Simulation summary

| compound | case | functional | remark | log10 of the ratio of the uptake rate on W(110) to that on Si3N4 at 150 °C | log10 of the ratio of the uptake rate on W(110) to that on Si3N4 at 250 °C | log10 of the ratio of the uptake rate on W(110) to that on Si3N4 at 350 °C |
|---|---|---|---|---|---|---|
| bare W(110) surface versus an amorphous Si3N4 surface with 4.3 NH2 per nm² and 4.3 NH per nm² | initial uptake of tetrakis(dimethylamido)molybdenum after the inhibitor (dimethylamino)trimethylsilane (100 Pa; a full layer wherever it stays), precursor at 10 Pa | transition-state theory on r2SCAN+rVV10 (no better than guessing on published processes) | this method missed its lab check on sticking probabilities; first steps on ideal surfaces, not a film's selectivity; one patch of a glass that a learned potential made; the reference surface relaxed to a lower form; the slab has a lower form; this approach missed its lab check on selectivity; uptake on W(110) may be too high | -14.2 | -12.1 | -10.7 |